PBEsol+DMFT gives ordered Hf0.5Zr0.5PdGe2 (P4mm, tetragonal) a maximum long-time d-shell magnetic moment in the paramagnetic phase of 0.039 μ_B, a largest instantaneous d-shell magnetic moment of 0.756 μ_B and a ratio of the quasiparticle effective mass to the band mass of 1.018.